Relaxed structures from a DFT study of these cases, among others:
- a parallel bilayer of MgBr2 on ZrSe2 in AbC AbC stacking; sites lettered from the bottom, anions in capitals, strained to a common lattice
- a parallel bilayer of MgBr2 on ZrSe2 in AbC BcA stacking; sites lettered from the bottom, anions in capitals, strained to a common lattice
- a parallel bilayer of MgBr2 on ZrSe2 midway between AbC AbC and AbC BcA stacking; sites lettered from the bottom, anions in capitals, strained to a common lattice
- a parallel bilayer of MgBr2 on ZrSe2 in AbC CaB stacking; sites lettered from the bottom, anions in capitals, strained to a common lattice
- a parallel bilayer of MgBr2 on ZrSe2 sliding from AbC AbC to AbC BcA stacking; sites lettered from the bottom, anions in capitals, strained to a common lattice
- a parallel bilayer of MgBr2 on ZrSe2 with its upper layer shifted 1/6 of the cell's long diagonal from AbC CaB stacking; sites lettered from the bottom, anions in capitals, strained to a common lattice
- a parallel bilayer of MgBr2 on ZrSe2 with its upper layer shifted 5/12 of the cell's long diagonal from AbC CaB stacking; sites lettered from the bottom, anions in capitals, strained to a common lattice
- a parallel bilayer of MgBr2 on ZrSe2 with its upper layer shifted 7/12 of the cell's long diagonal from AbC CaB stacking; sites lettered from the bottom, anions in capitals, strained to a common lattice

They can include metastable forms, forms that only their symmetry keeps from distorting, and reference structures, such as a clean host or a free molecule. Many lattices were held, and may come from another functional.

A free-standing sheet (2 Br and 1 Mg atoms), relaxed in r2SCAN+rVV10:
3
Lattice="3.2928 -1.9011 0 3.2928 1.9011 0 0 0 17" pbc="T T F"
Br 0 0 6.994
Mg 2.195 0 8.5
Br 4.39 0 10.006

A free-standing sheet (2 Br, 1 Mg, 2 Se and 1 Zr atoms), relaxed in r2SCAN+rVV10:
6
Lattice="3.2928 -1.9011 0 3.2928 1.9011 0 0 0 24" pbc="T T F"
Se 0 0 7.02
Zr 2.195 0 8.583
Se 4.39 0 10.146
Br 4.39 0 13.968
Mg 0 0 15.475
Br 2.195 0 16.981

A free-standing sheet (2 Br, 1 Mg, 2 Se and 1 Zr atoms), relaxed in r2SCAN+rVV10 with the layers' lateral shift held:
6
Lattice="3.2928 -1.9011 0 3.2928 1.9011 0 0 0 24" pbc="T T F"
Se 0.001 0 7.14
Zr 2.198 0 8.704
Se 4.387 0 10.267
Br 5.497 0 13.847
Mg 1.095 0 15.354
Br 3.286 0 16.86

A free-standing sheet (2 Br, 1 Mg, 2 Se and 1 Zr atoms), relaxed in r2SCAN+rVV10:
6
Lattice="3.2928 -1.9011 0 3.2928 1.9011 0 0 0 24" pbc="T T F"
Se 0 0 7.323
Zr 2.195 0 8.887
Se 4.39 0 10.45
Br 0 0 13.665
Mg 2.195 0 15.17
Br 4.39 0 16.676

A free-standing sheet (2 Br, 1 Mg, 2 Se and 1 Zr atoms), relaxed in r2SCAN+rVV10 with the layers' lateral shift held:
6
Lattice="3.2928 -1.9011 0 3.2928 1.9011 0 0 0 24" pbc="T T F"
Se -0.001 0 7.285
Zr 2.194 0 8.849
Se 4.392 0 10.412
Br 0.543 0 13.703
Mg 2.746 0 15.209
Br 4.943 0 16.715

A free-standing sheet (2 Br, 1 Mg, 2 Se and 1 Zr atoms), relaxed in r2SCAN+rVV10 with the layers' lateral shift held:
6
Lattice="3.2928 -1.9011 0 3.2928 1.9011 0 0 0 24" pbc="T T F"
Se 0 0 7.256
Zr 2.195 0 8.82
Se 4.391 0 10.383
Br 1.096 0 13.732
Mg 3.293 0 15.238
Br 5.489 0 16.744

A free-standing sheet (2 Br, 1 Mg, 2 Se and 1 Zr atoms), relaxed in r2SCAN+rVV10 with the layers' lateral shift held:
6
Lattice="3.2928 -1.9011 0 3.2928 1.9011 0 0 0 24" pbc="T T F"
Se 0 0 7.263
Zr 2.196 0 8.826
Se 4.389 0 10.389
Br 1.648 0 13.725
Mg 3.841 0 15.232
Br 6.036 0 16.738

A free-standing sheet (2 Br, 1 Mg, 2 Se and 1 Zr atoms), relaxed in r2SCAN+rVV10:
6
Lattice="3.2928 -1.9011 0 3.2928 1.9011 0 0 0 24" pbc="T T F"
Se 0 0 7.282
Zr 2.195 0 8.845
Se 4.39 0 10.41
Br 2.195 0 13.706
Mg 4.39 0 15.212
Br 0 0 16.718

A free-standing sheet (2 Br, 1 Mg, 2 Se and 1 Zr atoms), relaxed in r2SCAN+rVV10 with the layers' lateral shift held:
6
Lattice="3.2928 -1.9011 0 3.2928 1.9011 0 0 0 24" pbc="T T F"
Se 6.585 0 7.133
Zr 2.193 0 8.697
Se 4.394 0 10.26
Br 3.285 0 13.854
Mg 5.49 0 15.361
Br 1.103 0 16.868

A free-standing sheet (2 Se and 1 Zr atoms), relaxed in rev-vdW-DF2:
3
Lattice="3.284 -1.896 0 3.284 1.896 0 0 0 18" pbc="T T F"
Se 0 0 7.42
Zr 2.189 0 9
Se 4.379 0 10.58

A free-standing sheet (2 Br and 1 Mg atoms), relaxed in rev-vdW-DF2:
3
Lattice="3.284 -1.896 0 3.284 1.896 0 0 0 17" pbc="T T F"
Br 0 0 6.974
Mg 2.189 0 8.5
Br 4.379 0 10.026

A free-standing sheet (2 Br, 1 Mg, 2 Se and 1 Zr atoms), relaxed in rev-vdW-DF2:
6
Lattice="3.284 -1.896 0 3.284 1.896 0 0 0 24" pbc="T T F"
Se 0 0 7.025
Zr 2.189 0 8.605
Se 4.379 0 10.184
Br 4.379 0 13.922
Mg 0 0 15.45
Br 2.189 0 16.976

A free-standing sheet (2 Br, 1 Mg, 2 Se and 1 Zr atoms), relaxed in rev-vdW-DF2 with the layers' lateral shift held:
6
Lattice="3.284 -1.896 0 3.284 1.896 0 0 0 24" pbc="T T F"
Se 0.001 0 7.139
Zr 2.192 0 8.72
Se 4.375 0 10.299
Br 5.484 0 13.807
Mg 1.092 0 15.335
Br 3.276 0 16.861

A free-standing sheet (2 Br, 1 Mg, 2 Se and 1 Zr atoms), relaxed in rev-vdW-DF2:
6
Lattice="3.284 -1.896 0 3.284 1.896 0 0 0 24" pbc="T T F"
Se 0 0 7.315
Zr 2.189 0 8.896
Se 4.379 0 10.476
Br 0 0 13.632
Mg 2.189 0 15.158
Br 4.379 0 16.684

A free-standing sheet (2 Br, 1 Mg, 2 Se and 1 Zr atoms), relaxed in rev-vdW-DF2 with the layers' lateral shift held:
6
Lattice="3.284 -1.896 0 3.284 1.896 0 0 0 24" pbc="T T F"
Se 6.567 0 7.281
Zr 2.188 0 8.861
Se 4.381 0 10.441
Br 0.541 0 13.666
Mg 2.739 0 15.193
Br 4.931 0 16.719

A free-standing sheet (2 Br, 1 Mg, 2 Se and 1 Zr atoms), relaxed in rev-vdW-DF2 with the layers' lateral shift held:
6
Lattice="3.284 -1.896 0 3.284 1.896 0 0 0 24" pbc="T T F"
Se 0 0 7.245
Zr 2.189 0 8.826
Se 4.379 0 10.406
Br 1.093 0 13.701
Mg 3.285 0 15.228
Br 5.475 0 16.754

A free-standing sheet (2 Br, 1 Mg, 2 Se and 1 Zr atoms), relaxed in rev-vdW-DF2 with the layers' lateral shift held:
6
Lattice="3.284 -1.896 0 3.284 1.896 0 0 0 24" pbc="T T F"
Se 0.001 0 7.252
Zr 2.19 0 8.832
Se 4.378 0 10.413
Br 1.643 0 13.694
Mg 3.831 0 15.222
Br 6.02 0 16.747

A free-standing sheet (2 Br, 1 Mg, 2 Se and 1 Zr atoms), relaxed in rev-vdW-DF2:
6
Lattice="3.284 -1.896 0 3.284 1.896 0 0 0 24" pbc="T T F"
Se 0 0 7.27
Zr 2.189 0 8.85
Se 4.379 0 10.431
Br 2.189 0 13.676
Mg 4.379 0 15.204
Br 0 0 16.729

A free-standing sheet (2 Br, 1 Mg, 2 Se and 1 Zr atoms), relaxed in rev-vdW-DF2 with the layers' lateral shift held:
6
Lattice="3.284 -1.896 0 3.284 1.896 0 0 0 24" pbc="T T F"
Se 6.567 0 7.131
Zr 2.187 0 8.711
Se 4.382 0 10.291
Br 3.276 0 13.816
Mg 5.476 0 15.343
Br 1.101 0 16.869

A free-standing sheet (2 Br and 1 Mg atoms), relaxed in optB86b-vdW:
3
Lattice="3.2789 -1.8931 0 3.2789 1.8931 0 0 0 17" pbc="T T F"
Br 0 0 6.972
Mg 2.186 0 8.5
Br 4.372 0 10.028

A free-standing sheet (2 Br, 1 Mg, 2 Se and 1 Zr atoms), relaxed in optB86b-vdW:
6
Lattice="3.2789 -1.8931 0 3.2789 1.8931 0 0 0 24" pbc="T T F"
Se 0 0 7.023
Zr 2.186 0 8.605
Se 4.372 0 10.187
Br 4.372 0 13.92
Mg 0 0 15.45
Br 2.186 0 16.978

A free-standing sheet (2 Br, 1 Mg, 2 Se and 1 Zr atoms), relaxed in optB86b-vdW with the layers' lateral shift held:
6
Lattice="3.2789 -1.8931 0 3.2789 1.8931 0 0 0 24" pbc="T T F"
Se 0.001 0 7.136
Zr 2.189 0 8.719
Se 4.368 0 10.301
Br 5.476 0 13.806
Mg 1.09 0 15.336
Br 3.271 0 16.864

A free-standing sheet (2 Br, 1 Mg, 2 Se and 1 Zr atoms), relaxed in optB86b-vdW:
6
Lattice="3.2789 -1.8931 0 3.2789 1.8931 0 0 0 24" pbc="T T F"
Se 0 0 7.308
Zr 2.186 0 8.891
Se 4.372 0 10.473
Br 0 0 13.635
Mg 2.186 0 15.164
Br 4.372 0 16.692

A free-standing sheet (2 Br, 1 Mg, 2 Se and 1 Zr atoms), relaxed in optB86b-vdW with the layers' lateral shift held:
6
Lattice="3.2789 -1.8931 0 3.2789 1.8931 0 0 0 24" pbc="T T F"
Se 6.557 0 7.275
Zr 2.185 0 8.858
Se 4.374 0 10.44
Br 0.54 0 13.668
Mg 2.734 0 15.197
Br 4.923 0 16.725

A free-standing sheet (2 Br, 1 Mg, 2 Se and 1 Zr atoms), relaxed in optB86b-vdW with the layers' lateral shift held:
6
Lattice="3.2789 -1.8931 0 3.2789 1.8931 0 0 0 24" pbc="T T F"
Se 0 0 7.24
Zr 2.186 0 8.823
Se 4.372 0 10.405
Br 1.091 0 13.702
Mg 3.279 0 15.232
Br 5.466 0 16.76

A free-standing sheet (2 Br, 1 Mg, 2 Se and 1 Zr atoms), relaxed in optB86b-vdW with the layers' lateral shift held:
6
Lattice="3.2789 -1.8931 0 3.2789 1.8931 0 0 0 24" pbc="T T F"
Se 0.001 0 7.248
Zr 2.186 0 8.83
Se 4.371 0 10.413
Br 1.641 0 13.695
Mg 3.825 0 15.224
Br 6.01 0 16.752

A free-standing sheet (2 Br, 1 Mg, 2 Se and 1 Zr atoms), relaxed in optB86b-vdW:
6
Lattice="3.2789 -1.8931 0 3.2789 1.8931 0 0 0 24" pbc="T T F"
Se 0 0 7.266
Zr 2.186 0 8.848
Se 4.372 0 10.431
Br 2.186 0 13.677
Mg 4.372 0 15.207
Br 0 0 16.734

A free-standing sheet (2 Br, 1 Mg, 2 Se and 1 Zr atoms), relaxed in optB86b-vdW with the layers' lateral shift held:
6
Lattice="3.2789 -1.8931 0 3.2789 1.8931 0 0 0 24" pbc="T T F"
Se 6.557 0 7.128
Zr 2.183 0 8.711
Se 4.375 0 10.293
Br 3.27 0 13.814
Mg 5.467 0 15.344
Br 1.099 0 16.872

A free-standing sheet (2 Se and 1 Zr atoms), relaxed in LDA:
3
Lattice="3.2271 -1.8632 0 3.2271 1.8632 0 0 0 18" pbc="T T F"
Se 0 0 7.434
Zr 2.151 0 9
Se 4.303 0 10.566

A free-standing sheet (2 Br and 1 Mg atoms), relaxed in LDA:
3
Lattice="3.2271 -1.8632 0 3.2271 1.8632 0 0 0 17" pbc="T T F"
Br 0 0 6.993
Mg 2.151 0 8.5
Br 4.303 0 10.007

A free-standing sheet (2 Br, 1 Mg, 2 Se and 1 Zr atoms), relaxed in LDA:
6
Lattice="3.2271 -1.8632 0 3.2271 1.8632 0 0 0 24" pbc="T T F"
Se 0 0 7.099
Zr 2.151 0 8.666
Se 4.303 0 10.233
Br 4.303 0 13.884
Mg 0 0 15.394
Br 2.151 0 16.901

A free-standing sheet (2 Br, 1 Mg, 2 Se and 1 Zr atoms), relaxed in LDA with the layers' lateral shift held:
6
Lattice="3.2271 -1.8632 0 3.2271 1.8632 0 0 0 24" pbc="T T F"
Se 0 0 7.22
Zr 2.154 0 8.787
Se 4.3 0 10.354
Br 5.386 0 13.763
Mg 1.073 0 15.272
Br 3.222 0 16.78

A free-standing sheet (2 Br, 1 Mg, 2 Se and 1 Zr atoms), relaxed in LDA:
6
Lattice="3.2271 -1.8632 0 3.2271 1.8632 0 0 0 24" pbc="T T F"
Se 0 0 7.416
Zr 2.151 0 8.983
Se 4.303 0 10.551
Br 0 0 13.567
Mg 2.151 0 15.076
Br 4.303 0 16.584

A free-standing sheet (2 Br, 1 Mg, 2 Se and 1 Zr atoms), relaxed in LDA with the layers' lateral shift held:
6
Lattice="3.2271 -1.8632 0 3.2271 1.8632 0 0 0 24" pbc="T T F"
Se -0.001 0 7.377
Zr 2.15 0 8.944
Se 4.304 0 10.513
Br 0.532 0 13.605
Mg 2.691 0 15.115
Br 4.845 0 16.623

A free-standing sheet (2 Br, 1 Mg, 2 Se and 1 Zr atoms), relaxed in LDA with the layers' lateral shift held:
6
Lattice="3.2271 -1.8632 0 3.2271 1.8632 0 0 0 24" pbc="T T F"
Se 0 0 7.335
Zr 2.151 0 8.902
Se 4.303 0 10.47
Br 1.073 0 13.647
Mg 3.228 0 15.157
Br 5.38 0 16.665

A free-standing sheet (2 Br, 1 Mg, 2 Se and 1 Zr atoms), relaxed in LDA with the layers' lateral shift held:
6
Lattice="3.2271 -1.8632 0 3.2271 1.8632 0 0 0 24" pbc="T T F"
Se 0 0 7.339
Zr 2.152 0 8.904
Se 4.302 0 10.474
Br 1.614 0 13.644
Mg 3.765 0 15.155
Br 5.916 0 16.662

A free-standing sheet (2 Br, 1 Mg, 2 Se and 1 Zr atoms), relaxed in LDA:
6
Lattice="3.2271 -1.8632 0 3.2271 1.8632 0 0 0 24" pbc="T T F"
Se 0 0 7.358
Zr 2.151 0 8.924
Se 4.303 0 10.494
Br 2.151 0 13.625
Mg 4.303 0 15.134
Br 0 0 16.642

A free-standing sheet (2 Br, 1 Mg, 2 Se and 1 Zr atoms), relaxed in LDA with the layers' lateral shift held:
6
Lattice="3.2271 -1.8632 0 3.2271 1.8632 0 0 0 24" pbc="T T F"
Se -0.001 0 7.21
Zr 2.15 0 8.777
Se 4.304 0 10.344
Br 3.222 0 13.773
Mg 5.38 0 15.283
Br 1.079 0 16.79

A free-standing sheet (2 Br, 1 Mg, 2 Se and 1 Zr atoms), relaxed in r2SCAN+rVV10 with the layers' lateral shift held:
6
Lattice="3.2928 -1.9011 0 3.2928 1.9011 0 0 0 24" pbc="T T F"
Se 3.293 1.899 7.202
Zr 2.195 -0.002 8.766
Se 4.391 0.004 10.33
Br 1.096 0.468 13.785
Mg 3.294 0.477 15.291
Br 5.489 0.481 16.798
